{"formula": "InPd5AgSb", "sg": "#107", "xc": "optB88-vdW", "remark": "doubtful: it includes the strain energy of another functional's geometry", "formation energy referenced to the I4/mmm phases of Ag6InSb and Pd6InSb [meV/atom]": -53.84}